Relaxed structures from a DFT study of a free-standing (001) film of 6 cation layers cut from antipolar orthorhombic (Pbca) Hf0.5Zr0.5O2; indexed on a 10.0 × 5.2 × 5.1 Å cell, Hf and Zr in alternate planes, bare

They can include metastable forms, forms that only their symmetry keeps from distorting, and reference structures, such as a clean host or a free molecule. Many lattices were held, and may come from another functional. Learned potentials proposed many of the starting structures, and made any amorphous part.

A film (12 Hf, 48 O and 12 Zr atoms), relaxed in r2SCAN+rVV10:
72
Lattice="5.238 0 0 0 10.0239 0 0 0 29.4" pbc="T T F"
O 1.469 4.024 7.024
O 4.329 6.265 7.042
O 4.437 9.113 7.089
O 4.129 1.994 7.244
Zr 3.396 7.67 7.988
Zr 2.696 2.935 8.144
Hf 0.339 5.178 8.089
Hf 4.893 0.524 8.352
O 1.744 6.51 8.643
O 1.504 1.408 8.691
O 3.991 4.267 9.189
O 3.614 9.228 9.468
O 0.944 9.258 9.622
O 1.346 4.112 9.706
O 4.114 6.795 9.772
O 3.861 1.771 9.904
Hf 2.318 0.442 10.538
Hf 2.517 5.598 10.497
Zr 5.019 3.265 10.893
Zr 5 8.305 10.94
O 1.08 1.779 11.429
O 1.176 6.793 11.386
O 3.92 4.816 11.84
O 3.874 9.837 11.962
O 1.326 4.403 12.247
O 1.307 9.406 12.216
O 4.178 2.449 12.681
O 4.149 7.391 12.667
Hf 0.203 0.89 13.187
Hf 0.244 5.888 13.178
Zr 2.819 3.693 13.551
Zr 2.835 8.704 13.566
O 1.55 2.138 14.066
O 1.554 7.147 14.05
O 3.953 5.219 14.505
O 3.949 0.221 14.558
O 1.278 9.801 14.819
O 1.275 4.804 14.873
O 3.654 2.852 15.366
O 3.649 7.864 15.359
Hf 2.395 1.285 15.824
Hf 2.404 6.299 15.837
Zr 4.995 4.1 16.213
Zr 5.036 9.099 16.208
O 1.075 7.543 16.731
O 1.123 2.611 16.751
O 3.904 5.61 17.143
O 3.936 0.622 17.166
O 1.367 0.181 17.412
O 1.32 5.208 17.532
O 4.091 3.204 18.032
O 4.186 8.227 17.999
Hf 0.236 1.677 18.441
Hf 0.221 6.723 18.502
Zr 2.724 4.407 18.872
Zr 2.917 9.561 18.868
O 1.369 8.194 19.486
O 1.114 3.187 19.596
O 3.88 5.923 19.693
O 4.275 0.772 19.776
O 1.586 0.784 19.907
O 1.229 5.728 20.178
O 3.467 3.487 20.785
O 3.669 8.627 20.756
Zr 0.327 9.476 21.107
Hf 2.503 7.064 21.191
Hf 1.833 2.349 21.334
Zr 4.869 4.85 21.371
O 1.049 7.933 22.14
O 0.876 0.881 22.318
O 0.895 3.721 22.338
O 3.67 5.992 22.376
